TeS2 [No. 5] / rev-vdW-DF2 (remark: doubtful: it relaxed to a cell whose proportions differ from the given one's by over 8%) / hole mass (harmonic mean over directions) 0.322 m_e
SrLa3Au4 intermetallic [No. 123], neutral La monovacancy (V(La)) (site 3 of 3), relative to the pure elements, supercell of 32 atoms / HSE06 (remark: doubtful: it includes the strain energy of another functional's geometry) / formation energy 1.9 eV
CePtIn intermetallic [No. 189] / HSE06 / density of states within about 0.2 eV of the Fermi level 0.354 states/eV per atom
Ti3Ta [Imm2] / PBEsol / density of states within about 0.2 eV of the Fermi level 1.245 states/eV per atom / mean Fermi velocity 2.869 10⁵ m/s
palladium copper selenide (Pd3CuSe6) [No. 146], S replacing Se (S(Se)) (site 1 of 2), site fraction 1/24 / r²SCAN / density of states within about 0.4 eV of the Fermi level 0.419 states/eV per atom
magnesium ruthenium hydride (Mg2RuH6) [No. 225], (111) facet, 3.8 Å thick / vdW-DF-C09 / electron affinity 1.9 eV
Hf5MoFe4 intermetallic [No. 123], (110) facet, 8.8 Å thick / PBEsol / work function 4.3 eV
YGeS [No. 139], In replacing Ge (In(Ge)), site fraction 1/10 / HISS / density of states within about 0.4 eV of the Fermi level 0.263 states/eV per atom
niobium nickel germanide (NbNiGe) [No. 139] / optB86b-vdW / density of states within about 0.2 eV of the Fermi level 0.709 states/eV per atom
Li4SeO5 [C2/c], (001) surface, 11.6 Å film / HSE06 / theoretical band gap 4.9 eV
Ni2Ga2Al [P-3m1], (11-20) surface, 6.0 Å film / LDA / work function 5.0 eV
Pt8Al21 intermetallic [No. 88], Co replacing Pt (Co(Pt)) (10-fold site), site fraction 1/16 / r²SCAN+SOC / density of states within about 0.4 eV of the Fermi level 0.200 states/eV per atom
lanthanum yttrium lutetium oxide (LaY3Lu4O12) [No. 6] / r²SCAN / hole mass (harmonic mean over directions) 1.074 m_e / median energy of the optical transitions 9.207 eV
tantalum gallium carbide (Ta4Ga2C) [No. 55], (100) facet, 3.6 Å thick / r²SCAN / mean distance to the nearest neighbour 2.221 Å / distance between the film's outermost nuclei 2.473 Å / shortest distance between two atoms 2.094 Å
Ti2VSi2Ge [No. 65] / PBEsol (remark: without LO-TO splitting) / highest zone-center phonon frequency 391 cm⁻¹
Ti2Ge [I4/mcm], (101) surface, 3.9 Å film / HSE06 / theoretical band gap 0.0 eV
strontium palladium fluoride (SrPdF4) [No. 140] / HSE06 / theoretical gap between filled and empty levels 3.654 eV
VInO3 [R3c] / HSEsol / theoretical band gap 1.9 eV
In2Ga3Al2Sb7 [Imm2], neutral Ga vacancy (site 3 of 3), 28-atom cell, from the pure elements / PBEsol / formation energy 2.2 eV
scandium manganese aluminum silicide (Sc3MnAl3Si2) [No. 189], (10-10) facet, 11.4 Å thick / PBEsol+DMFT (remark: not the ground state) / largest lasting moment of a d shell in the paramagnet 2.281 μB / largest instantaneous moment of a d shell 2.761 μB
vanadium molybdenum germanide (VMo4Ge3) [No. 140], (101) facet, 6.5 Å thick / PBEsol / density of states within about 0.2 eV of the Fermi level 0.753 states/eV per atom
indium gallium nitride (In2GaN3) [No. 146], neutral In monovacancy (V(In)) (site 1 of 2), 24-atom simulation cell / vdW-DF-cx / net spin moment of the cell 2.997 μB / largest spin moment on one atom 0.696 μB
wurtzite GaAs [P63mc], Ca substituting for Ga, 1 in 18 / PBEsol+D3(BJ) (remark: doubtful) / net spin moment of the cell 0.020 μB / largest spin moment on one atom 0.001 μB
BaPt4Al6 intermetallic [No. 187], neutral Al monovacancy (V(Al)) (12-fold site), 33-atom simulation cell / r²SCAN+rVV10+SOC / density of states within about 0.4 eV of the Fermi level 0.370 states/eV per atom
Rb4Cl3Br [I4/mmm], Ba substituting for Rb (next to 2 Br and 4 Cl), 1 in 16 / MACE-MPA-0 (machine-learned potential) / substitution energy -0.3 eV
ScNiAl4 [P21/m], (110) surface, 11.4 Å film / r²SCAN+rVV10 / density of states within about 0.2 eV of the Fermi level 0.426 states/eV per atom
wurtzite GaP [P63mc], Sn substituting for Ga, 1 in 18 / PBEsol / substitution energy 1.7 eV
α-CsReO4 [No. 141], (001) facet, 7.3 Å thick / r²SCAN / surface energy 0.1 J/m²
TiWCu intermetallic [No. 129], (100) facet, 7.8 Å thick / vdW-DF / density of states within about 0.2 eV of the Fermi level 0.985 states/eV per atom
cubic perovskite BaNbO3 [Pm-3m], Rh substituting for Nb, 1 in 7 / MACE-MPA-0 (machine-learned potential) / substitution energy 4.0 eV
AlB2-type VB2 [P6/mmm] / r²SCAN / density of states within about 0.4 eV of the Fermi level 0.372 states/eV per atom
beryllium zinc sulfide (BeZnS2) [No. 122], (110) facet, 7.2 Å thick / MS0 (remark: doubtful: it includes the strain energy of another functional's geometry) / surface energy 0.6 J/m²